First-principles data

Within DFT (r2SCAN), tetragonal Y3Pd2Au (P4/mmm) is found to have an Y 4d orbital occupancy per atom of 2.0, a normalized first moment of the occupied Y 4d projected density of states about EF of -2.44 eV, a Pd 4d orbital occupancy per atom of 9.3, a normalized first moment of the occupied Pd 4d projected density of states about EF of -3.38 eV, an Au 5d orbital occupancy per atom of 9.6 and a normalized first moment of the occupied Au 5d projected density of states about EF of -5.22 eV.
monoclinic Cs3BSe3O12 (P21/c) was studied in DFT (r2SCAN), where its Cs 5p orbital occupancy per atom equals 6.0, its occupied Cs 5p band centre relative to the VBM equals -5.55 eV, its B 2p orbital occupancy per atom equals 1.0, its occupied B 2p band centre relative to the VBM equals -6.54 eV, its Se 4p orbital occupancy per atom equals 1.5 and its occupied Se 4p band centre relative to the VBM equals -5.31 eV.